We ran PBE+D3(BJ) on ordered In0.2Ga0.4Al0.4Sb(11-20) [R3m, no. 160] (slab thickness = 8.8 Å) and found that its ionisation energy is 4.65 eV.
When the neutral Se_S defect in MoSSe [P-6m2, no. 187] (cell size N_atoms = 24) is calculated with PBE+D3(BJ), the mean outward relaxation of the nearest neighbours around the defect is 0.026 Å and the maximum host-atom displacement is 0.027 Å.
We ran SevenNet-l3i5 (machine-learned potential) on the neutral Al_Ga defect in ordered In0.5Ga0.25Al0.25N [I-4, no. 82] (32-atom supercell, referenced to the pure elements) and found that its E_form is -1.82 eV.
We ran SevenNet-l3i5 (machine-learned potential) on Pt2Cu2TeS3 [I4/mmm] and found that its formation energy per atom is 0.03 eV per atom.